Computed values

gaseous BOCl2, name: dichlorooxoboron by G0W0@ωB97X-D3(BJ)//ωB97X-D3(BJ) (remark: not checked against measurements) => binding energy of occupied level 13, counted from the highest, with levels of like energy grouped 17.2 eV, binding energy of occupied level 14, counted from the highest, with levels of like energy grouped 17.7 eV, binding energy of occupied level 15, counted from the highest, with levels of like energy grouped 18.1 eV, binding energy of occupied level 16, counted from the highest, with levels of like energy grouped 26.2 eV, binding energy of occupied level 17, counted from the highest, with levels of like energy grouped 26.7 eV, binding energy of occupied level 18, counted from the highest, with levels of like energy grouped 26.9 eV